How well do first-principles methods describe filled skutterudite CeRu4As12?

### Band gap
| source | value | notes |
|---|---|---|
| lab | 0.1 eV | optical gap, filled skutterudite, optical |
| r2SCAN | 0.00 eV | calculated |
| HSE06 | 0.00 eV | calculated |